DFT results

Within PET-OMAD-S (machine-learned potential), ScInS2 (No. 194) (-1% biaxial strain in the (10-10) plane) is found to have a strain energy per atom of 1.553 meV per atom and an average in-plane stress (tensile positive) of -1.163 GPa. ScTa2Ga4 (No. 139) (+1.5% biaxial strain in the (001) plane) was studied in SevenNet-l3i5 (machine-learned potential), where its strain energy per atom equals 4.179 meV per atom and its average in-plane stress (tensile positive) equals 2.484 GPa. GaAl3P4 (No. 25) (+1.5% biaxial strain in the (100) plane, other dimensions held) was studied in SevenNet-0+D3(BJ) (machine-learned potential), where its strain energy per atom equals 5.455 meV per atom and its average in-plane stress (tensile positive) equals 2.799 GPa. HfZr3S8 (No. 12) (+1.8% shear strain between [010] and [100]) was studied in rev-vdW-DF2, where its strain energy per atom equals 0.356 meV per atom and its shearing stress equals 0.285 GPa. MoRu6Co3 (No. 156) (+3% biaxial strain in the (10-10) plane, other dimensions held) was studied in SevenNet-l3i5 (machine-learned potential), where its strain energy per atom equals 38.14 meV per atom and its average in-plane stress (tensile positive) equals 13.98 GPa. Within PET-MAD-S 1.6 (machine-learned potential), Cd6Zn2Se5Te3 (No. 156) (+2.25% shear strain between [0001] and [1-100]) is found to have a strain energy per atom of 0.601 meV per atom and a shearing stress of 0.295 GPa. Within HSEsol, Sr2Cu2O5 (Pbam) (+1.2% uniaxial strain along [100]) is found to have a strain energy per atom of 0.754 meV per atom and a tension-positive uniaxial stress of 1.669 GPa. Within MACE-MPA-0+D3(BJ) (machine-learned potential), CuNbO3 (No. 14) (-2% biaxial strain in the (001) plane) is found to have a strain energy per atom of 6.605 meV per atom and an average in-plane stress (tensile positive) of -4.650 GPa. Within MACE-MPA-0+D3(BJ) (machine-learned potential), In2Al4As5Sb (No. 156) (-0.5% biaxial strain in the (0001) plane) is found to have a strain energy per atom of 0.547 meV per atom and an average in-plane stress (tensile positive) of -0.694 GPa. Within PET-OMAD-S (machine-learned potential), Ti2MoWAg6Al6 (No. 69) (-1.2% uniaxial strain along [010]) is found to have a strain energy per atom of 0.770 meV per atom and a tension-positive uniaxial stress of -1.192 GPa. Within PET-MAD-S 1.6 (machine-learned potential), CoPt3Al12 (No. 123) (-0.75% biaxial strain in the (001) plane) is found to have a strain energy per atom of 1.225 meV per atom and an average in-plane stress (tensile positive) of -1.865 GPa. Within BEEF-vdW, tetradymite (Bi2Te2S) (No. 166) (+4.5% shear strain between [1-100] and [0001]) is found to have a strain energy per atom of 1.289 meV per atom and a shearing stress of 0.220 GPa. BaMoS4 (I41/a) (+2.4% biaxial strain in the (001) plane, other dimensions held) was studied in DFT-PBEsol, where its strain energy per atom equals 6.294 meV per atom and its average in-plane stress (tensile positive) equals 1.598 GPa. Within WC, magnesium iron hydride (No. 225) (+2.25% shear strain between [110] and [001]) is found to have a strain energy per atom of 0.702 meV per atom and a shearing stress of 1.407 GPa. Within SevenNet-l3i5 (machine-learned potential), SiSn (No. 82) (-0.8% biaxial strain in the (001) plane) is found to have a strain energy per atom of 0.858 meV per atom and an average in-plane stress (tensile positive) of -0.629 GPa. Within PET-OMAD-S (machine-learned potential), Ta6W5Nb (No. 71) (-1.5% biaxial strain in the (001) plane, other dimensions held) is found to have a strain energy per atom of 11.35 meV per atom and an average in-plane stress (tensile positive) of -7.534 GPa. PtTi4Al5 (No. 83) (-1.2% uniaxial strain along [001]) was studied in EAM (force field) (remark: doubtful: it relaxed to a cell whose proportions differ from the given one's by over 8%), where its strain energy per atom equals 0.733 meV per atom and its tension-positive uniaxial stress equals -1.141 GPa. Zr4P3O (No. 65) (+2.4% shear strain between [001] and [010]) was studied in PET-OMat-S (machine-learned potential), where its strain energy per atom equals 1.280 meV per atom and its shearing stress equals 1.021 GPa. Within DFT-r2SCAN, Ba3Sn2O7 (Cmmm) (-0.8% biaxial strain in the (100) plane) is found to have a strain energy per atom of 1.140 meV per atom and an average in-plane stress (tensile positive) of -1.106 GPa. Within BLYP, Ca2Au5Al2 (No. 123) (-0.5% biaxial strain in the (100) plane) is found to have a strain energy per atom of -0.097 meV per atom and an average in-plane stress (tensile positive) of -0.172 GPa. Zr5Ni4Al (No. 83) (-1.6% uniaxial strain along [110]) was studied in EAM (force field), where its strain energy per atom equals 0.618 meV per atom and its tension-positive uniaxial stress equals -0.723 GPa. Within DFT-HSE06, 4H-zinc sulfide (-0.5% biaxial strain in the (11-20) plane) (remark: doubtful: the reference from which the result counts may be unsound) is found to have a strain energy per atom of -0.284 meV per atom. silver gallium sulfide (No. 166) (+0.75% shear strain between [11-20] and [1-100]) was studied in MACE-MPA-0+D3(BJ) (machine-learned potential), where its strain energy per atom equals 0.099 meV per atom and its shearing stress equals 0.212 GPa. A-type Y2O3 (P-3m1) (-1.2% uniaxial strain along [1-100]) was studied in PET-OMat-S (machine-learned potential), where its strain energy per atom equals 0.381 meV per atom and its tension-positive uniaxial stress equals -0.789 GPa.